DFT results

dissociation step CHCCH(a) → CHC(a) + CH(a) on the Si-terminated (101̄1) slab of hexagonal MoSi₂ | optB88-vdW//rev-vdW-DF2 (remark: the same calculation in rev-vdW-DF2 missed its lab check) | activation energy from the adsorbed reactant 1.83 eV
Mo/MoO₂/Mo via interface, bcc (110) on both sides, with ≈4 Å of melt-quenched MoO₂, lowest-E of 3 small models, layers in order from the bottom up, parallel close-packed rows | r2SCAN + Landauer transport (remark: this method missed its lab check on sharp joins of pure metals; a learned potential made the glass; the film has reacted with the leads) | area-specific resistance 3.69 fΩ m² | average electron reflection coefficient 81.0 % | Landauer conductance per unit cross-sectional area 0.2195 ×10¹⁵ S/m²
amorphous InGaZnO₄, Zn atom (bonded to 4 O; 3.62 Å from the defect) at an O vacancy (charge 0; the missing O was bonded to 2 Ga and 2 Zn; nearest metals Ga at 1.4 Å, Zn at 1.6 Å, Zn at 2.3 Å, Ga at 2.4 Å and Zn at 3.5 Å) | r²SCAN (remark: such values missed their lab check; a learned potential made the glass) | C_Q(⁶⁷Zn) 16.8 MHz | electric-field-gradient (EFG) asymmetry η 0.38
SiMe3(NMe2) adsorbed on chlorinated monoclinic HfO2(-111), with 2.3 terminal Cl and 6.9 bridging Cl per nm², molecular adsorption, coverage 0.76 nm⁻² | r2SCAN+rVV10 | total Bader charge summed over the adsorbate atoms, net of nuclear charge 0.01 e | VL shift upon adsorption -0.16 eV
wurtzite-type GaN(0001) layer contacted on both sides by grounded RuAl(110) electrodes, film thickness 8 cation planes, CsCl-structured RuAl strained in-plane to match the film, atomically sharp interfaces, single-domain state | RPBE on r2SCAN+rVV10 geometries (remark: the same calculation in HSE06 missed its lab check; the electrode is strained by up to 7.6%; in GaN, electron barriers came out too high and hole barriers too low) | Φn (P pointing away from the interface) 0.71 eV | conduction-band offset from the electrode Fermi level (P toward the interface) 1.09 eV | φBp at the interface where P points from the electrode into the film 1.31 eV | Φp (P pointing toward the interface) 0.93 eV
Ir_i in amorphous HfSiO₄, for q = 0, averaged over cells with only the lowest-energy site of each counted | HSE06 on r2SCAN geometries (remark: not checked against measurements; a learned potential made the glass) | solution energy with a gas-phase Ir atom as reference -2.81 eV
clean germanium (100) surface with buckled dimers in a p(2×2) arrangement, etch step CH2F2(g) → CH2F (on 1 Ge) + F (on 1 Ge) (CH2F2 breaking its C-F bond), simulation cell of 1.28 nm² | rev-vdW-DF2//r2SCAN+rVV10 (remark: not checked against measurements) | barrier height ΔE‡ above the adsorbed pre-reaction complex 0.70 eV | ΔE‡ measured from the separated reactants 0.45 eV | reverse activation energy 1.81 eV | overall activation barrier ΔE‡ (largest uphill difference between any state and a subsequent one) 0.70 eV
bare W(110) against amorphous Si₃N₄ having 4.3 NH₂ and 4.3 NH sites per nm², initial uptake of bis(tert-butylimido)bis(dimethylamido)molybdenum after the inhibitor bis(dimethylamino)dimethylsilane (100 Pa; a layer with a one-molecule gap in each cell wherever it stays), under 10 Pa of precursor | transition-state theory on optB88-vdW//r2SCAN+rVV10 (no better than guessing on published processes) (remark: r2SCAN+rVV10 missed its lab check on sticking probabilities; first steps on ideal surfaces, not a film's selectivity; one patch of a glass that a learned potential made; the slab has a lower form; this approach missed its lab check on selectivity; uptake on W(110) may be too high) | decadic logarithm of the uptake rate ratio r(W(110))/r(Si₃N₄) at 150 °C 2.8 | decadic logarithm of the uptake rate ratio r(W(110))/r(Si₃N₄) at 250 °C 4.0 | decadic logarithm of the uptake rate ratio r(W(110))/r(Si₃N₄) at 350 °C 4.8
monoclinic P21/c phase of Hf₀.₅Zr₀.₅O₂ with 6.25% substitutional W on the cation sublattice, compensated by vacancies on 3.12% of the same sublattice, cell and ions relaxed to zero stress, single Zr₁₅Hf₁₄W₂O₆₄ SQS cell | r2SCAN+rVV10 | average clamped static dielectric constant 19.6 | smallest principal component of the clamped static dielectric tensor 15.9 | intermediate principal value of the clamped static dielectric tensor 20.9 | maximum principal value of the clamped static dielectric tensor (constant strain) 22.0
added carbon atom in amorphous Ta₂N, in one cell, at the highest saddle of the easiest endless path, with nearby atoms Ta 2.01, Ta 2.02, Ta 2.21, Ta 2.25, Ta 2.51 Å away, without zero-point energy | r²SCAN (remark: not checked against measurements; for H in metallic glasses such barriers are mostly above the measured ones; a learned potential made the glass) | activation energy of permeation (per atom, from diamond) 0.92 eV | diffusion barrier 2.57 eV
the gas-phase dissociative ionization e⁻ + IrF(NH2) → IrF + NH2⁺ + 2 e⁻ | CCSD(T)//ωB97X-D3(BJ) (remark: not checked against measurements; includes a large, rough spin-orbit shift; a ground state's spin is unsure) | thermodynamic threshold (T = 0 K) 14.96 eV
AlN [P6₃mc], In substituting for Al at a c-type threading screw dislocation (TSD), b = [0001], u = [0001], lowest-energy core of those found, linear defect density 1/(10.0 Å) | r²SCAN (remark: this method missed its lab check in Si) | binding energy to the dislocation in charge state 0 (positive = attractive) 2.16 eV
phase change Ta₄Cl₁₆F₄ (solid) → Ta₄Cl₁₆F₄ (gas), molecular solid crystallizing in I4̄, primitive cell containing 1 formula unit | r2SCAN-D4//rev-vdW-DF2 (remark: the same calculation in rev-vdW-DF2 missed its lab check on differences between like compounds) | E_sub (no ZPE or thermal corrections) 114.1 kJ mol⁻¹ | molar enthalpy of sublimation at T = 298 K 109.1 kJ mol⁻¹ | D4 dispersion correction to the static sublimation energy 80.4 kJ mol⁻¹
non-crystalline Ga-Zn oxide of metal composition Ga:Zn = 1:5, Ga atom (with a share of the trapped electrons; neighbours O at 1.83, 1.89 and 1.90 Å; nearest metal Zn at 2.60 Å; 1.55 Å from the defect) at an O vacancy (charge 0; the missing O was bonded to 1 Ga and 2 Zn; nearest metals Ga at 1.6 Å, Zn at 1.6 Å, Zn at 1.7 Å, Zn at 3.2 Å and Ga at 3.3 Å) | HSE06 ΔSCF on r2SCAN geometries (remark: not checked against measurements; a learned potential made the glass) | ΔBE(Ga 2p) relative to the Ga mean in the defect-free film -0.21 eV
amorphous SiO₂/monolayer MoS₂ stack, S atom (bonded to 3 Mo at 2.39 Å; 2.8 Å from the defect's centre; 1.5 Å into the monolayer MoS2 from the interface) at an O dangling bond (backed by one Si) (charge -1; 0.7 Å into the amorphous SiO2 from the interface) in a stack | HSE06 ΔSCF on HSE06+D3(BJ) geometries (remark: atoms' shifts narrowly missed their lab check; one small model of the interface) | S 2p core-level shift (CLS) referenced to the same atom in the defect-free cell -0.62 eV
pristine Au(111), ordered monolayer of the phosphonic acid C12H27O3P (R-PO(OH)2 → RPO3* + H2, R = dodecyl), 3.92 molecules per square nanometre, with 2 in the computational cell | rev-vdW-DF2 (remark: this kind of calculation missed its lab check; without the herringbone reconstruction) | height of the monolayer's topmost atom above that of the uncoated surface, excluding hydrogen atoms 13.8 Å
ionizing collision of an electron with a free PHF₂ molecule producing PHF + F⁺ + 2e | ωB97M-V//ωB97X-D3(BJ) (remark: not checked against measurements) | thermodynamic threshold (T = 0 K) 22.67 eV
the gas-phase reaction SiMe3(hfac) → SiMe3 + hfac, hfac: hexafluoroacetylacetonato | PBE0-D3(BJ) (remark: not checked against measurements) | BDE_298 427.6 kJ mol⁻¹ | ΔS_rxn at 298 K and 1 bar 197 J/(mol K)
a-SiO₂ with an OH site density of 4.1 sites/nm², reaction O-H* + MoO2Cl2 → O-MoO2Cl* + HCl at a full inhibitor layer of (diethylamino)trimethylsilane (bound by SiMe3(NEt2) + H* → SiC3H9* + C4H11N; 2.8 per nm²), cell footprint 1.45 nm², gas pressure set to 10 Pa | transition-state theory on r2SCAN+rVV10 (remark: not checked against measurements; one patch of a glass that a learned potential made; the slab has a lower form; with estimated vibrations) | log10 of the net rate per site in s⁻¹ at 250 °C, ignoring competing reactions -7.8 | log10 of the net rate per site in s⁻¹ at 400 °C, ignoring competing reactions -6.3 | log10 of the net rate per site in s⁻¹ at 550 °C, ignoring competing reactions -5.3
gaseous AcOnBu, name: butyl acetate | ωB97M-V//ωB97X-D3(BJ) | energy of the optimised, rearranged cation relative to the vertically ionised molecule -1.27 eV
gaseous Rh(CO)(PH3)⁺, singlet, cation of: carbonyl(phosphine)rhodium | ωB97X-D3(BJ) (remark: a ground state's spin is unsure) | vibrational zero-point energy 1.004 eV | min. harmonic vib. freq. 60 cm⁻¹ | maximum harmonic vibrational wavenumber 2550 cm⁻¹
the reaction AlCpCl* → Al(Cp)* + Cl* on Al-terminated θ-CuAl2(001) | harmonic transition-state theory on r2SCAN+rVV10//rev-vdW-DF2 (remark: the same calculation in rev-vdW-DF2 missed its lab check on barriers) | log10 of the forward rate coefficient in s⁻¹ at 200 °C 6.7 | log10 of the forward rate coefficient in s⁻¹ at 300 °C 7.4 | log10 of the forward rate coefficient in s⁻¹ at 400 °C 7.9 | log10 of the site-normalized backward rate constant in s⁻¹ at unit coverages, 300 °C 8.6
bare Cu(111) surface, band of the twist of CH2 bonded to C and S (mixed with the rock of CH3 bonded to C; the higher in wavenumber of 2 such; one mode per cell) at the reacting site after the step EtSH → SEt* + H* (EtSH dissociates at a bond to H), in-plane cell area of 0.9 nm² | rev-vdW-DF2 (remark: not checked against measurements; the product may have lower forms) | out-of-plane IR intensity per cell 0.0 km/mol
a-InGaZnO (In:Ga:Zn = 2:2:1), In atom (with a share of the trapped electrons; neighbours O at 2.11, 2.14 and 2.15 Å; nearest metal Zn at 2.52 Å; 3.75 Å from the defect) at interstitial H (charge -1; as a hydroxyl; nearest metals Ga at 2.7 Å, Zn at 2.7 Å, In at 2.9 Å, In at 2.9 Å and In at 3.1 Å) | r²SCAN (remark: not checked against measurements; a learned potential made the glass; metals trap two of the electrons, and in HSE06 such forms are almost never as stable as charge +1; without the cell's charged background, about 0.2 eV higher per unit of positive charge; with the core hole its sign may differ) | initial-state In 1s core-level binding energy shift relative to the In average in the defect-free film 0.05 eV | In 1s binding energy shift without final-state effects, relative to the same atom in the absence of the defect 0.01 eV